Calculated properties

* silicon-I, Si interstitial, 0 charge state, slightly distorted from C2v to Cs: RPBE at r²SCAN's lattice (remark: the structure may be metastable in r2SCAN) mean Si–Si distance (defect Si to 2 neighbours, 64-site cell, 1 k-point) 2.378 Å